First-principles data

diffusion Monte Carlo on cohesion (with LDA's fixed nodes, against r2SCAN) run on alpha-Zr₂N₂S finished: correction by diffusion Monte Carlo to the cohesive energy = 0.12 eV per atom
diffusion Monte Carlo on cohesion (with LDA's fixed nodes, against r2SCAN+rVV10) run on CsKBe2O3 [C2/m] finished: correction by diffusion Monte Carlo to the cohesive energy = -0.18 eV per atom
diffusion Monte Carlo on cohesion (with LDA's fixed nodes, against r2SCAN) run on ClF₅ (chlorine pentafluoride) [Pnma, orthorhombic] finished: correction by diffusion Monte Carlo to the cohesive energy = -0.27 eV per atom
diffusion Monte Carlo on cohesion (with LDA's fixed nodes, against r2SCAN) run on tetragonal BaC2 [I4/mmm] finished: correction by diffusion Monte Carlo to the cohesive energy = -0.04 eV per atom
diffusion Monte Carlo on cohesion (with LDA's fixed nodes, against r2SCAN+rVV10) run on Sb₂O₅ (antimony pentoxide) [C2/c, monoclinic] finished: correction by diffusion Monte Carlo to the cohesive energy = -0.03 eV per atom
diffusion Monte Carlo on cohesion (with LDA's fixed nodes, against r2SCAN) run on CsRbKP [F4̄3m, cubic] finished: correction by diffusion Monte Carlo to the cohesive energy = 0.04 eV per atom
diffusion Monte Carlo on cohesion (with LDA's fixed nodes, against r2SCAN+rVV10) run on IO₂ (iodine dioxide) [P2₁/c, monoclinic] finished: correction by diffusion Monte Carlo to the cohesive energy = -0.41 eV per atom
diffusion Monte Carlo on cohesion (with LDA's fixed nodes, against r2SCAN) run on high-temperature hexagonal barium aluminate finished: correction by diffusion Monte Carlo to the cohesive energy = -0.05 eV per atom
diffusion Monte Carlo on cohesion (with LDA's fixed nodes, against r2SCAN) run on alpha-TeO2 [P41212] finished: correction by diffusion Monte Carlo to the cohesive energy = -0.16 eV per atom
diffusion Monte Carlo on cohesion (with LDA's fixed nodes, against r2SCAN+rVV10) run on ClF₂ (chlorine difluoride) [P1̄, triclinic] finished: correction by diffusion Monte Carlo to the cohesive energy = -0.27 eV per atom
diffusion Monte Carlo on cohesion (with LDA's fixed nodes, against r2SCAN+rVV10) run on LiBeP [P4/nmm, tetragonal] finished: correction by diffusion Monte Carlo to the cohesive energy = -0.28 eV per atom
diffusion Monte Carlo on cohesion (with LDA's fixed nodes, against r2SCAN) run on NaMgSb [P4/nmm] finished: correction by diffusion Monte Carlo to the cohesive energy = -0.08 eV per atom
diffusion Monte Carlo on cohesion (with LDA's fixed nodes, against r2SCAN+rVV10) run on NaScS₂ [R3̄m, rhombohedral] finished: correction by diffusion Monte Carlo to the cohesive energy = -0.15 eV per atom
diffusion Monte Carlo on cohesion (with LDA's fixed nodes, against r2SCAN+rVV10) run on BaSb2O4 [C2/c] finished: correction by diffusion Monte Carlo to the cohesive energy = -0.19 eV per atom
diffusion Monte Carlo on cohesion (with LDA's fixed nodes, against r2SCAN+rVV10) run on SeO₂ (selenium dioxide) [Ama2, orthorhombic] finished: correction by diffusion Monte Carlo to the cohesive energy = -0.23 eV per atom
diffusion Monte Carlo on cohesion (with LDA's fixed nodes, against r2SCAN+rVV10) run on BrF₅ (bromine pentafluoride) [Cmc2₁, orthorhombic] finished: correction by diffusion Monte Carlo to the cohesive energy = -0.31 eV per atom
diffusion Monte Carlo on cohesion (with LDA's fixed nodes, against r2SCAN) run on Be₃As₂ (beryllium arsenide) [I4̄2d, tetragonal] finished: correction by diffusion Monte Carlo to the cohesive energy = -0.28 eV per atom
diffusion Monte Carlo on cohesion (with LDA's fixed nodes, against r2SCAN+rVV10) run on (ClO2F)2(Cl2)(ClF3)2 [P-1] finished: correction by diffusion Monte Carlo to the cohesive energy = -0.31 eV per atom
diffusion Monte Carlo on cohesion (with LDA's fixed nodes, against r2SCAN) run on AsSeI [C2/m] finished: correction by diffusion Monte Carlo to the cohesive energy = -0.05 eV per atom
diffusion Monte Carlo on cohesion (with LDA's fixed nodes, against r2SCAN) run on LiCaBO₃ (lithium calcium borate) [P1̄, triclinic] finished: correction by diffusion Monte Carlo to the cohesive energy = -0.07 eV per atom
diffusion Monte Carlo on cohesion (with LDA's fixed nodes, against r2SCAN) run on MgZrN₂ [I4₁/amd, tetragonal] finished: correction by diffusion Monte Carlo to the cohesive energy = 0.03 eV per atom
diffusion Monte Carlo on cohesion (with LDA's fixed nodes, against r2SCAN) run on avogadrite (potassium tetrafluoroborate) [Pnma, orthorhombic] finished: correction by diffusion Monte Carlo to the cohesive energy = -0.08 eV per atom
diffusion Monte Carlo on cohesion (with LDA's fixed nodes, against r2SCAN+rVV10) run on CaBeAsH [P3m1] finished: correction by diffusion Monte Carlo to the cohesive energy = -0.31 eV per atom
diffusion Monte Carlo on cohesion (with LDA's fixed nodes, against r2SCAN+rVV10) run on cubic perovskite cesium calcium fluoride [Pm3̄m, cubic] finished: correction by diffusion Monte Carlo to the cohesive energy = -0.11 eV per atom